InGaZnO4 (amorphous), Zn atom (neighbours O at 1.87, 1.91, 1.98 and 2.04 Å; nearest metal Zn at 2.83 Å), pristine structure from quench run 7
functional: r2SCAN
remark: not checked against measurements; a learned potential made the glass
initial-state Zn 1s core-level binding energy shift relative to the Zn average in the defect-free film: -0.20 eV